First-principles data

The (11-20) surface of Al3N2As (P3m1) (9.8 Å thick) was studied in vdW-DF-cx, where its density of states within about 0.2 eV of the Fermi level equals 0.057 states/eV per atom.
Within r2SCAN meta-GGA, the (110) surface of intermetallic FeCoPtNi (P4mm) (3.7 Å thick) is found to have a density of states within about 0.2 eV of the Fermi level of 0.835 states/eV per atom, a spin polarisation near the Fermi level of -66.81 % and a largest spin moment on one atom of 3.195 μB.
Within DFT (PBEsol), the (100) surface of hafnium iridium silicide (HfIrSi2) (Pmn21) (12.1 Å thick) is found to have a density of states within about 0.2 eV of the Fermi level of 0.429 states/eV per atom.
Within DFT (PBEsol), the (10-10) surface of 4H-Ag (4.9 Å thick) is found to have a density of states within about 0.2 eV of the Fermi level of 0.265 states/eV per atom.
Within DFT (PBE), the (11-20) surface of Ni2PAs (P-6m2) (5.2 Å film) is found to have a density of states within about 0.2 eV of the Fermi level of 0.405 states/eV per atom.
The (001) surface of C54-TiSi2 (8.5 Å thick) was studied in PW91, where its density of states within about 0.2 eV of the Fermi level equals 0.749 states/eV per atom.
The (100) surface of intermetallic Mg4PdZn (C2/m) (15.1 Å thick) was studied in DFT (PBEsol), where its density of states within about 0.2 eV of the Fermi level equals 0.304 states/eV per atom.
The (10-10) surface of chromium iron antimonide (CrFeSb2) (P-3m1) (3.4 Å thick) was studied in DFT (PBEsol), where its density of states within about 0.2 eV of the Fermi level equals 1.158 states/eV per atom, its spin polarisation near the Fermi level equals -18.15 % and its largest spin moment on one atom equals 3.231 μB.
Within BLYP, a (110) film of PdSn4 (about 8 Å thick, with Pb for the outermost Sn) is found to have a density of states within about 0.2 eV of the Fermi level of 0.446 states/eV per atom.
ordered Hf0.5Zr0.5 (P-6m2) was studied in DFT (PBE), where its density of states within about 0.2 eV of the Fermi level equals 0.894 states/eV per atom and its mean Fermi velocity equals 3.325 10⁵ m/s.
Within DFT-LDA, ordered Hf0.5Ti0.5N (P4/mmm) is found to have a density of states within about 0.2 eV of the Fermi level of 0.392 states/eV per atom and a mean Fermi velocity of 7.659 10⁵ m/s.
The (010) surface of iridium cobalt silicide (IrCoSi2) (Pmc21) (18.6 Å thick) was studied in DFT (PBE) (remark: doubtful), where its density of states within about 0.2 eV of the Fermi level equals 0.375 states/eV per atom.
Within DFT (PBEsol), the (010) surface of intermetallic TiW4 (Fmmm) (9.0 Å thick) is found to have a density of states within about 0.2 eV of the Fermi level of 0.880 states/eV per atom.
CrB-type SrSi was studied in DFT (PBEsol), where its density of states within about 0.2 eV of the Fermi level equals 0.393 states/eV per atom.
Within r2SCAN meta-GGA, GeGaSbTe4 (R3m) (remark: doubtful) is found to have a density of states within about 0.2 eV of the Fermi level of 0.589 states/eV per atom.
ordered RuP0.5As0.5 (Pmn21) was studied in DFT (PBEsol), where its density of states within about 0.2 eV of the Fermi level equals 0.581 states/eV per atom, its shear modulus (Hill average) equals 73.28 GPa and its Young's modulus (Hill average) equals 197.7 GPa.
Within DFT (PBEsol), zirconium tantalum silicide (ZrTaSi4) (F222) is found to have a density of states within about 0.2 eV of the Fermi level of 0.219 states/eV per atom.
Within PBE+rVV10L, the (111) surface of intermetallic IrSn2 (Fm-3m) (14.7 Å thick) is found to have a density of states within about 0.2 eV of the Fermi level of 0.601 states/eV per atom.
Within DFT-LDA, the (010) surface of HfNiGeSi (P21/m) (5.5 Å thick) is found to have a density of states within about 0.2 eV of the Fermi level of 0.704 states/eV per atom.
The (110) surface of YAuPb (F-43m) (11.9 Å film) was studied in DFT (PBE), where its density of states within about 0.2 eV of the Fermi level equals 0.446 states/eV per atom.
The (11-20) surface of PdAuSn2 (P-3m1) (4.2 Å film) was studied in DFT (PBEsol), where its density of states within about 0.2 eV of the Fermi level equals 0.379 states/eV per atom.
Within AM05, intermetallic AuAg (P-6m2) (remark: doubtful) is found to have a density of states within about 0.2 eV of the Fermi level of 0.297 states/eV per atom.
Within optB88-vdW, the (100) surface of Ti2V2CN (C2/m) (10.2 Å thick) is found to have a density of states within about 0.2 eV of the Fermi level of 0.768 states/eV per atom, a spin polarisation near the Fermi level of 6.82 % and a largest spin moment on one atom of 1.083 μB.
Within r2SCAN meta-GGA, the (010) surface of intermetallic Ag3CuSn2 (Immm) (4.2 Å thick) (remark: doubtful) is found to have a density of states within about 0.2 eV of the Fermi level of 0.322 states/eV per atom.
The (010) surface of intermetallic TiPtCuAl3 (Amm2) (7.4 Å thick) was studied in r2SCAN meta-GGA, where its density of states within about 0.2 eV of the Fermi level equals 0.566 states/eV per atom.
SnPb2CGe2 (I-4m2) was studied in rev-vdW-DF2, where its density of states within about 0.2 eV of the Fermi level equals 0.273 states/eV per atom.
Within DFT (PBE), the (111) surface of face-centered cubic Ir (4.5 Å thick) is found to have a density of states within about 0.2 eV of the Fermi level of 1.510 states/eV per atom.
The (001) surface of WGeSi (Cmcm) (6.9 Å thick) was studied in DFT (PBEsol), where its density of states within about 0.2 eV of the Fermi level equals 0.665 states/eV per atom.
CoNiSi4 (P4/mmm) was studied in rVV10, where its density of states within about 0.2 eV of the Fermi level equals 0.189 states/eV per atom.
Within DFT (PBEsol), Mn2CoAu (P4/mmm) (remark: not the ground state) is found to have a density of states within about 0.2 eV of the Fermi level of 0.465 states/eV per atom, a mean Fermi velocity of 4.957 10⁵ m/s, a spin polarisation near the Fermi level of -21.40 %, a largest spin moment on one atom of 3.386 μB, a shear modulus (Hill average) of 61.79 GPa and a Young's modulus (Hill average) of 164.8 GPa.
hafnium tantalum carbide (HfTaC2) (P4/mmm) was studied in BLYP, where its density of states within about 0.2 eV of the Fermi level equals 0.276 states/eV per atom and its mean Fermi velocity equals 7.723 10⁵ m/s.
The (11-20) surface of PbSiGe2 (R3m) (8.3 Å thick) was studied in DFT (PBE) (remark: doubtful), where its density of states within about 0.2 eV of the Fermi level equals 0.231 states/eV per atom.